Simulation summary

## monoclinic ordered Ga0.125Al0.875N (Cm, No. 8), Ar interstitial defect, an ordered alloy
DD-RSH-CAM results
remark: the carriers may be the host's own; a lower state may be missing; a charge may not be stable; this method missed its lab check on levels
emission width at 300 K (electron capture at charge +1): 0.79 eV